Calculations on the band of the O-H stretch of weakly hydrogen-bonded OH bonded to Si (4 modes per cell) at the reacting site after the step O-H* + MoOCl4 → O-MoOCl3* + HCl on α-cristobalite SiO2(101) surface with 4.9 single silanol groups per nm² (1.6 nm² per periodic cell) with rev-vdW-DF2 (remark: such values missed their lab check in r2SCAN+rVV10; the product may have lower forms) yield an intensity-weighted mean harmonic frequency of 3615 cm⁻¹.